DFT-PBE gives Nb3InN4 (Pm-3m) (remark: doubtful: it includes the strain energy of another functional's geometry) a formation energy per atom of -0.4 eV/atom.